First-principles data

amorphous Ga-Zn oxide (Ga:Zn = 1:1), O atom (neighbours Ga at 1.88 Å (which has 4 O), Ga at 1.92 Å (4 O), Ga at 1.98 Å (4 O); 1.92 Å from the defect) at an O vacancy (charge +2; the missing O was bonded to 2 Ga and 2 Zn; nearest metals Ga at 1.8 Å, Ga at 2.4 Å, Zn at 2.5 Å, Zn at 2.8 Å and Zn at 2.8 Å), 1 eV broadening, energy scale calibrated to ZnO's measured peak | r²SCAN with half a core hole (remark: not checked against measurements; a learned potential made the glass; includes a lasting rearrangement of the glass) | O K-edge σ$_{abs}$ at peak 1 of 2 1.17 Mb | σ$_{peak}$ (O K-edge, 2nd of 2 peaks) 0.80 Mb
amorphous mixed oxide of indium, gallium and zinc in the atomic proportions 1:3:2, O atom (neighbours Ga at 1.82 Å (which has 4 O), Zn at 2.04 Å (5 O), In at 2.11 Å (6 O)), defect-free, quenched sample 5, 1 eV broadening, energy scale calibrated to ZnO's measured peak | r²SCAN with a full core hole (remark: not checked against measurements; a learned potential made the glass) | O K-edge σ$_{abs}$ at peak 1 of 5 0.92 Mb | σ$_{peak}$ (O K-edge, 2nd of 5 peaks) 0.96 Mb | O K-edge XANES peak cross-section (peak 3 of 5) 0.45 Mb | oxygen K-edge X-ray absorption cross section at peak 4 of 5 0.39 Mb | oxygen K-edge X-ray absorption cross section at peak 5 of 5 0.45 Mb
low-density amorphous structure of InGaZnO$_4$ at 4.75 grams per cubic centimetre, mean spectrum of 8 random O atoms, defect-free, quenched sample 8, 1 eV broadening, energy scale calibrated to ZnO's measured peak | r²SCAN with a full core hole (remark: not checked against measurements; a learned potential made the glass) | O K-edge σ$_{abs}$ at peak 1 of 2 0.81 Mb | σ$_{peak}$ (O K-edge, 2nd of 2 peaks) 0.87 Mb
amorphous In-Ga-Zn oxide (In:Ga:Zn = 1:4:1), O atom (neighbours Ga at 1.84 Å (which has 4 O), Zn at 2.03 Å (4 O), In at 2.07 Å (5 O)), defect-free, quenched sample 6, 1 eV broadening, energy scale calibrated to ZnO's measured peak | LAK with a full core hole on r²SCAN geometries (remark: not checked against measurements; a learned potential made the glass) | O K-edge σ$_{abs}$ at peak 1 of 3 0.95 Mb | σ$_{peak}$ (O K-edge, 2nd of 3 peaks) 0.81 Mb | O K-edge XANES peak cross-section (peak 3 of 3) 0.76 Mb
amorphous In-Ga-Zn oxide (In:Ga:Zn = 2:3:1), O atom (neighbours Ga at 1.84 Å (which has 4 O), Ga at 2.05 Å (5 O), Zn at 2.14 Å (5 O), Zn at 2.34 Å (4 O)), defect-free, quenched sample 3, 1 eV broadening, energy scale calibrated to ZnO's measured peak | LAK with a full core hole on r²SCAN geometries (remark: not checked against measurements; a learned potential made the glass) | O K-edge σ$_{abs}$ at peak 1 of 2 1.43 Mb | σ$_{peak}$ (O K-edge, 2nd of 2 peaks) 0.47 Mb
amorphous Ga-Zn oxide (Ga:Zn = 1:2), O atom (of a hydroxyl; neighbours Ga at 1.88 Å (which has 4 O), Zn at 1.96 Å (4 O); H at 0.993 Å; 0.99 Å from the defect) at interstitial H (charge +1; as a hydroxyl; nearest metals Zn at 2.4 Å, Ga at 2.4 Å, Zn at 2.5 Å, Zn at 2.7 Å and Ga at 2.9 Å), 1 eV broadening, energy scale calibrated to ZnO's measured peak | LAK with a full core hole on r²SCAN geometries (remark: not checked against measurements; a learned potential made the glass) | O K-edge σ$_{abs}$ at peak 1 of 2 0.85 Mb | σ$_{peak}$ (O K-edge, 2nd of 2 peaks) 1.61 Mb
amorphous GaZnO_x (Ga/Zn = 2/1), O atom (neighbours Ga at 1.80 Å (which has 4 O), Ga at 1.83 Å (4 O)), defect-free, quenched sample 6, 1 eV broadening, energy scale calibrated to ZnO's measured peak | r²SCAN with half a core hole (remark: not checked against measurements; a learned potential made the glass) | O K-edge σ$_{abs}$ at peak 1 of 2 1.20 Mb | σ$_{peak}$ (O K-edge, 2nd of 2 peaks) 1.17 Mb
amorphous mixed oxide of indium, gallium and zinc in the atomic proportions 2:2:1, O atom (of a hydroxyl; neighbours Ga at 1.88 Å (which has 4 O), Ga at 1.96 Å (4 O); H at 0.991 Å; 0.99 Å from the defect) at interstitial H (charge +1; as a hydroxyl; nearest metals Ga at 2.4 Å, Ga at 2.4 Å, In at 2.9 Å, In at 3.1 Å and Ga at 3.1 Å), 1 eV broadening, energy scale calibrated to ZnO's measured peak | LAK with a full core hole on r²SCAN geometries (remark: not checked against measurements; a learned potential made the glass) | O K-edge σ$_{abs}$ at peak 1 of 2 1.30 Mb | σ$_{peak}$ (O K-edge, 2nd of 2 peaks) 1.22 Mb
amorphous InZnO_x (In/Zn = 5/1), O atom (neighbours In at 2.12 Å (which has 6 O), In at 2.15 Å (5 O), In at 2.16 Å (6 O), In at 2.22 Å (6 O)), defect-free, quenched sample 1, 1 eV broadening, energy scale calibrated to ZnO's measured peak | LAK with a full core hole on r²SCAN geometries (remark: not checked against measurements; a learned potential made the glass) | O K-edge σ$_{abs}$ at peak 1 of 2 1.01 Mb | σ$_{peak}$ (O K-edge, 2nd of 2 peaks) 0.92 Mb
amorphous mixed oxide of indium, gallium and zinc in the atomic proportions 1:2:1, mean spectrum of 8 random O atoms, defect-free, quenched sample 6, 1 eV broadening, energy scale calibrated to ZnO's measured peak | LAK with a full core hole on r²SCAN geometries (remark: not checked against measurements; a learned potential made the glass) | maximum cross section σ$_{max}$ of the sole O K-edge absorption peak 0.99 Mb
amorphous In-Zn oxide (In:Zn = 1:5), O atom (neighbours Zn at 1.99 Å (which has 4 O), Zn at 2.00 Å (4 O), Zn at 2.06 Å (4 O), In at 2.08 Å (5 O)), defect-free, quenched sample 3, 1 eV broadening, energy scale calibrated to ZnO's measured peak | r²SCAN with a full core hole (remark: not checked against measurements; a learned potential made the glass) | O K-edge σ$_{abs}$ at peak 1 of 3 0.93 Mb | σ$_{peak}$ (O K-edge, 2nd of 3 peaks) 1.15 Mb | O K-edge XANES peak cross-section (peak 3 of 3) 0.38 Mb
amorphous In-Zn oxide (In:Zn = 2:1), O atom (neighbours Zn at 1.97 Å (which has 4 O), In at 2.20 Å (5 O), In at 2.27 Å (7 O), In at 2.37 Å (6 O); 2.76 Å from the defect) at an O vacancy (charge +2; the missing O was bonded to 3 In; nearest metals In at 2.1 Å, In at 2.6 Å, In at 3.4 Å, In at 3.5 Å and In at 3.5 Å), 1 eV broadening, energy scale calibrated to ZnO's measured peak | LAK with a full core hole on r²SCAN geometries (remark: not checked against measurements; a learned potential made the glass) | O K-edge σ$_{abs}$ at peak 1 of 2 1.30 Mb | σ$_{peak}$ (O K-edge, 2nd of 2 peaks) 0.65 Mb
amorphous GaZnO_x (Ga/Zn = 5/1), O atom (neighbours Ga at 1.83 Å (which has 4 O), Ga at 1.84 Å (4 O), Zn at 2.02 Å (5 O)), defect-free, quenched sample 7, 1 eV broadening, energy scale calibrated to ZnO's measured peak | r²SCAN with a full core hole (remark: not checked against measurements; a learned potential made the glass) | O K-edge σ$_{abs}$ at peak 1 of 2 1.36 Mb | σ$_{peak}$ (O K-edge, 2nd of 2 peaks) 0.43 Mb
amorphous Ga-Zn oxide (Ga:Zn = 1:5), O atom (neighbours Ga at 1.84 Å (which has 4 O), Zn at 1.94 Å (4 O), Zn at 2.08 Å (5 O), Zn at 2.32 Å (5 O)), defect-free, quenched sample 3, 1 eV broadening, energy scale calibrated to ZnO's measured peak | r²SCAN with a full core hole (remark: not checked against measurements; a learned potential made the glass) | O K-edge σ$_{abs}$ at peak 1 of 2 0.95 Mb | σ$_{peak}$ (O K-edge, 2nd of 2 peaks) 0.89 Mb
amorphous mixed oxide of indium, gallium and zinc in the atomic proportions 4:1:1, O atom (of a hydroxyl; neighbours In at 2.16 Å (which has 6 O), In at 2.23 Å (5 O), In at 2.51 Å (6 O); H at 0.988 Å; 0.99 Å from the defect) at interstitial H (charge +1; as a hydroxyl; nearest metals Ga at 2.6 Å, In at 2.6 Å, In at 2.8 Å, In at 3.0 Å and In at 3.3 Å), 1 eV broadening, energy scale calibrated to ZnO's measured peak | LAK with a full core hole on r²SCAN geometries (remark: not checked against measurements; a learned potential made the glass; the structure isn't a minimum in HSE06; includes a lasting rearrangement of the glass) | O K-edge σ$_{abs}$ at peak 1 of 3 0.86 Mb | σ$_{peak}$ (O K-edge, 2nd of 3 peaks) 1.27 Mb | O K-edge XANES peak cross-section (peak 3 of 3) 0.36 Mb
amorphous InZnO_x (In/Zn = 1/2), O atom (neighbours Zn at 1.97 Å (which has 4 O), Zn at 1.98 Å (4 O), Zn at 2.02 Å (4 O), In at 2.16 Å (6 O)), defect-free, quenched sample 3, 1 eV broadening, energy scale calibrated to ZnO's measured peak | r²SCAN with half a core hole (remark: not checked against measurements; a learned potential made the glass) | O K-edge σ$_{abs}$ at peak 1 of 3 1.04 Mb | σ$_{peak}$ (O K-edge, 2nd of 3 peaks) 1.01 Mb | O K-edge XANES peak cross-section (peak 3 of 3) 0.47 Mb